Relaxed structures from a DFT study of these cases, among others:
- the reaction Al(C2H5)* + F* + C2H6(g) → Al(C2H5)2* + HF(g) at a top Al atom (originally bonded to 5 F) on α-AlF3(11-20)
- the reaction Al(C2H5)2* + F* → Al vacancy + AlF(C2H5)2(g) at a top Al atom (originally bonded to 5 F) on α-AlF3(11-20)
- the reaction Al* + 3 F* → Al vacancy + AlF3(g) at a top Al atom (originally bonded to 5 F) on α-AlF3(11-20)
- the reaction Al* + 3 F* + 2 C2H6(g) → Al vacancy + AlF(C2H5)2(g) + 2 HF(g) at a top Al atom (originally bonded to 5 F) on α-AlF3(11-20)
- the vacancy left by removing a top Al atom (originally bonded to 5 F) and 3 F on α-AlF3(11-20)
- the etch reaction AlF3(s) + 2 C2H6(g) → AlF(C2H5)2(g) + 2 HF(g) of bulk AlF3 (R-3c)
- gaseous AlF(C2H5)2
- the reaction Al(C2H5)* + F* + Zn(C2H5)2(g) → Al(C2H5)2* + ZnF(C2H5)(g) at a top Al atom (originally bonded to 5 F) on α-AlF3(11-20)

They can include metastable forms and reference structures, such as a clean host or a free molecule. Learned potentials proposed many of the starting structures, and made any amorphous part.

A slab (Al32C4F94H10), relaxed in r2SCAN+rVV10 with the first 20 atoms held:
140
Lattice="11.8504 0 0 4.3882 11.694 0 0 0 30" pbc="T T F"
F 0.965 1.328 6.005
F 8.915 1.521 6.021
F 5.028 4.251 6.005
F 12.96 4.435 6.013
F 9.062 7.156 6.022
F 5.164 7.356 6.008
F 13.143 10.1 6.006
F 9.213 10.267 6
F 6.961 2.878 6.901
F 11.018 5.801 6.902
F 15.077 8.724 6.902
F 7.287 11.648 6.902
Al 1.901 1.391 7.354
Al 7.961 1.445 7.357
Al 5.964 4.315 7.354
Al 12.016 4.366 7.356
Al 10.017 7.234 7.358
Al 4.225 7.288 7.354
Al 8.283 10.21 7.353
Al 14.081 10.161 7.354
F 12.882 2.875 7.973
F 5.101 5.802 7.972
F 9.159 8.726 7.972
F 13.211 11.647 7.973
F 6.501 0.764 8.14
F 3.369 2.066 8.129
F 10.555 3.696 8.147
F 7.436 4.991 8.114
F 2.76 6.603 8.119
F 11.485 7.921 8.134
F 6.825 9.533 8.15
F 15.542 10.843 8.145
F 12.603 5.261 8.748
F 1.333 0.503 8.764
F 8.547 2.331 8.759
F 5.385 3.421 8.757
F 9.438 6.35 8.768
F 4.8 8.189 8.751
F 13.504 9.281 8.769
F 8.881 11.098 8.756
F 10.875 1.428 9.229
F 3.066 4.333 9.219
F 7.11 7.256 9.224
F 11.194 10.186 9.257
Al 3.955 2.857 9.657
Al 9.969 2.905 9.675
Al 8.003 5.773 9.651
Al 14.027 5.821 9.673
Al 6.208 8.728 9.689
Al 12.088 8.696 9.67
Al 16.15 11.637 9.668
Al 10.297 11.675 9.665
F 4.929 1.414 10.118
F 8.976 4.338 10.127
F 13.046 7.264 10.122
F 5.261 10.195 10.133
F 6.597 5.14 10.55
F 3.587 6.453 10.538
F 7.298 0.582 10.614
F 2.564 2.236 10.591
F 11.349 3.503 10.626
F 10.675 8.076 10.582
F 7.645 9.356 10.566
F 14.736 11.066 10.603
F 9.331 2.037 11.131
F 13.368 4.959 11.114
F 8.603 6.631 11.142
F 0.538 0.775 11.167
F 4.566 3.681 11.153
F 5.578 7.886 11.159
F 12.726 9.536 11.178
F 9.673 10.84 11.161
F 6.913 2.846 11.583
F 10.941 5.758 11.585
F 3.308 8.819 11.588
F 7.306 11.661 11.588
Al 5.983 4.322 12.033
Al 10.028 7.217 12.03
Al 8.252 10.204 12.029
Al 1.952 1.408 12.065
Al 7.933 1.45 12.068
Al 11.985 4.375 12.097
Al 4.105 7.248 12.106
Al 14.159 10.193 12.054
F 12.917 2.885 12.516
F 5.082 5.772 12.491
F 9.187 8.739 12.488
F 13.196 11.635 12.527
F 7.445 4.854 12.927
F 2.692 6.795 12.909
F 11.514 7.755 12.942
F 6.834 9.63 12.926
F 3.375 1.938 13.048
F 6.539 0.859 13.077
F 10.628 3.721 13.092
F 15.482 10.795 13.107
F 8.517 2.304 13.511
F 12.545 5.291 13.51
F 1.4 0.598 13.596
F 5.438 3.532 13.59
F 9.468 6.502 13.59
F 4.802 8.026 13.613
F 13.566 9.353 13.604
F 8.796 11.004 13.59
F 7.143 7.24 13.664
F 11.097 10.162 13.748
F 2.975 4.225 13.844
F 10.88 1.406 13.936
Al 12.051 8.807 14.178
Al 7.996 5.774 14.32
Al 6.269 8.701 14.312
Al 4.024 2.891 14.402
Al 10.204 11.675 14.411
Al 9.908 2.854 14.522
Al 4.39 11.65 14.469
F 9.079 4.452 14.848
F 5.274 10.112 14.806
F 4.912 1.418 14.902
Al 13.608 4.972 14.985
H 12.276 2.85 15.056
H 14.326 7.397 15.424
H 11.335 4.282 15.591
F 6.98 5.693 15.618
F 7.286 8.783 15.612
C 12.275 3.713 15.741
F 11.855 8.172 15.654
H 3.724 6.25 15.774
F 3.487 3.192 15.947
C 2.647 6.433 15.913
F 10.892 11.358 15.867
F 9.514 2.214 15.987
F 11.562 0.211 16.061
C 12.355 3.233 17.191
H 11.548 2.545 17.438
H 1.452 2.724 17.373
C 14.186 6.536 17.413
H 13.128 6.738 17.588
H 12.305 4.08 17.876
H 2.583 5.609 17.934
H 2.901 7.339 17.892

A slab (Al32C4F94H10), relaxed in r2SCAN+rVV10 with the first 20 atoms held:
140
Lattice="11.8504 0 0 4.3882 11.694 0 0 0 30" pbc="T T F"
F 0.965 1.328 6.005
F 8.915 1.521 6.021
F 5.028 4.251 6.005
F 12.96 4.435 6.013
F 9.062 7.156 6.022
F 5.164 7.356 6.008
F 13.143 10.1 6.006
F 9.213 10.267 6
F 6.961 2.878 6.901
F 11.018 5.801 6.902
F 15.077 8.724 6.902
F 7.287 11.648 6.902
Al 1.901 1.391 7.354
Al 7.961 1.445 7.357
Al 5.964 4.315 7.354
Al 12.016 4.366 7.356
Al 10.017 7.234 7.358
Al 4.225 7.288 7.354
Al 8.283 10.21 7.353
Al 14.081 10.161 7.354
F 12.883 2.876 7.973
F 5.098 5.802 7.971
F 9.157 8.727 7.973
F 13.21 11.645 7.974
F 6.5 0.769 8.146
F 3.365 2.067 8.141
F 10.552 3.693 8.135
F 7.427 4.986 8.143
F 11.48 7.92 8.133
F 6.821 9.529 8.135
F 15.55 10.846 8.116
F 2.771 6.621 8.151
F 12.613 5.267 8.735
F 4.802 8.183 8.75
F 1.329 0.499 8.759
F 8.55 2.329 8.766
F 5.386 3.421 8.76
F 9.44 6.353 8.772
F 13.495 9.275 8.763
F 8.875 11.103 8.754
F 10.862 1.421 9.224
F 3.093 4.349 9.224
F 7.116 7.252 9.229
F 11.188 10.194 9.246
Al 16.14 11.629 9.649
Al 3.959 2.86 9.673
Al 9.979 2.91 9.676
Al 8.013 5.775 9.673
Al 14.024 5.822 9.672
Al 6.219 8.735 9.67
Al 12.069 8.696 9.661
Al 10.289 11.676 9.672
F 4.93 1.416 10.13
F 8.985 4.337 10.134
F 13.032 7.263 10.122
F 5.248 10.184 10.121
F 14.711 11.009 10.538
F 7.293 0.606 10.614
F 2.564 2.24 10.601
F 11.37 3.528 10.587
F 6.626 5.153 10.615
F 3.535 6.438 10.644
F 10.669 8.108 10.606
F 7.639 9.357 10.562
F 0.509 0.765 11.143
F 13.402 4.947 11.09
F 5.573 7.884 11.126
F 9.349 2.041 11.156
F 4.606 3.676 11.167
F 8.614 6.632 11.162
F 12.684 9.54 11.163
F 9.651 10.833 11.156
F 10.977 5.812 11.534
F 15.037 8.702 11.574
F 7.269 11.653 11.588
F 7.005 2.906 11.654
Al 8.225 10.199 12.045
Al 14.131 10.165 12.002
Al 1.908 1.398 12.067
Al 7.948 1.443 12.079
Al 5.996 4.329 12.092
Al 12.014 4.407 12.085
Al 10.045 7.224 12.053
Al 4.167 7.289 12.119
F 12.876 2.867 12.497
F 5.075 5.796 12.493
F 9.161 8.726 12.508
F 13.207 11.618 12.504
F 6.811 9.61 12.927
F 15.556 10.709 12.913
F 6.508 0.904 13.023
F 3.321 1.932 13.048
F 10.548 3.778 12.951
F 7.355 4.927 13.106
F 11.489 7.781 13.051
F 2.821 6.789 13.205
F 12.553 5.241 13.456
F 4.846 8.195 13.509
F 1.328 0.587 13.596
F 8.539 2.177 13.625
F 5.417 3.491 13.605
F 9.479 6.463 13.594
F 13.558 9.352 13.571
F 11.06 10.222 13.644
F 8.775 11.043 13.565
F 10.881 1.404 13.726
F 3.069 4.292 13.789
F 7.078 7.233 13.917
Al 12.022 8.931 14.213
Al 16.087 11.598 14.335
Al 5.805 0.017 14.363
Al 3.954 2.87 14.399
Al 10.01 2.889 14.356
Al 6.288 8.793 14.433
Al 8.087 5.812 14.467
F 8.991 4.294 14.827
Al 2.694 5.777 14.77
H 5.254 5.848 14.824
F 4.892 1.42 14.898
F 5.277 10.232 14.88
F 7.553 9.202 15.439
C 4.488 6.069 15.572
F 15.004 11.414 15.568
H 12.157 6.276 15.711
F 11.066 11.495 15.738
F 10.857 2.832 15.765
H 4.198 8.265 15.813
F 11.883 8.594 15.785
F 3.302 3.047 15.905
F 7.699 6.06 16.046
H 12.841 4.754 16.14
C 13.087 5.824 16.06
C 4.79 7.435 16.211
H 5.876 7.674 16.201
H 4.629 5.303 16.344
H 4.584 7.444 17.282
C 13.461 6.359 17.446
H 13.673 7.43 17.425
H 2.496 5.856 17.843
H 12.656 6.207 18.168

A slab (Al32C4F94H10), relaxed in r2SCAN+rVV10 with the first 20 atoms held:
140
Lattice="11.8504 0 0 4.3882 11.694 0 0 0 30" pbc="T T F"
F 0.965 1.328 6.005
F 8.915 1.521 6.021
F 5.028 4.251 6.005
F 12.96 4.435 6.013
F 9.062 7.156 6.022
F 5.164 7.356 6.008
F 13.143 10.1 6.006
F 9.213 10.267 6
F 6.961 2.878 6.901
F 11.018 5.801 6.902
F 15.077 8.724 6.902
F 7.287 11.648 6.902
Al 1.901 1.391 7.354
Al 7.961 1.445 7.357
Al 5.964 4.315 7.354
Al 12.016 4.366 7.356
Al 10.017 7.234 7.358
Al 4.225 7.288 7.354
Al 8.283 10.21 7.353
Al 14.081 10.161 7.354
F 12.881 2.874 7.971
F 5.103 5.803 7.971
F 9.159 8.726 7.973
F 13.209 11.646 7.974
F 6.502 0.769 8.148
F 3.363 2.057 8.149
F 10.554 3.704 8.149
F 7.431 4.988 8.132
F 2.762 6.597 8.118
F 11.486 7.919 8.121
F 15.554 10.856 8.107
F 6.827 9.533 8.153
F 12.602 5.259 8.749
F 1.338 0.503 8.762
F 8.548 2.333 8.761
F 5.375 3.423 8.759
F 9.437 6.352 8.771
F 4.803 8.188 8.75
F 13.499 9.275 8.76
F 8.879 11.101 8.756
F 10.878 1.44 9.212
F 3.056 4.318 9.23
F 7.113 7.257 9.238
F 11.183 10.183 9.246
Al 16.145 11.642 9.644
Al 3.954 2.851 9.677
Al 9.972 2.909 9.675
Al 8.006 5.774 9.664
Al 14.028 5.816 9.672
Al 6.208 8.735 9.689
Al 12.077 8.688 9.654
Al 10.296 11.674 9.67
F 4.936 1.414 10.13
F 8.984 4.34 10.133
F 13.047 7.262 10.115
F 5.25 10.199 10.125
F 3.601 6.422 10.532
F 14.696 11.053 10.503
F 7.296 0.583 10.628
F 2.576 2.224 10.634
F 11.352 3.506 10.633
F 6.616 5.135 10.585
F 10.67 8.065 10.572
F 7.634 9.364 10.583
F 0.521 0.789 11.146
F 9.339 2.042 11.135
F 13.37 4.962 11.118
F 4.58 3.679 11.169
F 8.61 6.629 11.159
F 5.581 7.892 11.155
F 12.689 9.543 11.15
F 9.666 10.841 11.162
F 15.111 8.765 11.467
F 6.935 2.85 11.641
F 10.944 5.759 11.605
F 7.289 11.652 11.624
Al 10.039 7.225 12.04
Al 8.253 10.204 12.047
Al 14.159 10.166 11.959
Al 1.918 1.387 12.101
Al 7.955 1.436 12.083
Al 5.986 4.327 12.067
Al 11.994 4.376 12.104
Al 4.108 7.258 12.082
F 12.919 2.89 12.535
F 5.089 5.791 12.502
F 9.196 8.743 12.492
F 13.251 11.627 12.499
F 15.591 10.755 12.843
F 2.712 6.794 12.908
F 11.528 7.775 12.939
F 7.42 4.867 13.008
F 6.855 9.623 12.972
F 6.587 0.836 13.11
F 3.326 1.914 13.112
F 10.648 3.718 13.107
F 8.562 2.26 13.545
F 12.562 5.307 13.511
F 13.627 9.336 13.521
F 1.314 0.556 13.604
F 5.417 3.534 13.611
F 9.467 6.526 13.608
F 4.779 8.129 13.562
F 8.829 10.996 13.596
F 7.092 7.228 13.748
F 11.163 10.169 13.782
F 2.997 4.238 13.907
F 10.958 1.437 13.99
Al 12.133 8.812 14.168
Al 16.061 11.514 14.348
Al 4.016 2.866 14.435
Al 8.028 5.797 14.378
Al 6.243 8.72 14.355
Al 10.228 11.651 14.438
Al 9.932 2.858 14.537
F 9.101 4.435 14.842
F 4.96 1.418 14.899
F 5.291 10.183 14.862
Al 13.623 5.04 14.989
H 4.665 6.044 15.097
H 12.359 2.874 15.173
H 14.374 7.448 15.338
F 14.894 11.127 15.452
H 11.363 4.299 15.6
F 11.936 8.133 15.625
F 7.237 8.812 15.671
C 12.326 3.786 15.789
F 7.203 5.779 15.8
C 2.675 6.517 15.892
F 10.806 11.296 15.93
F 9.659 2.253 16.044
F 3.466 3.091 15.986
C 4.186 6.289 16.049
H 4.699 7.17 16.456
H 4.413 5.469 16.732
H 14.074 6.691 16.873
C 12.412 3.427 17.274
H 1.506 2.93 17.493
H 11.595 2.776 17.586
H 12.371 4.328 17.889
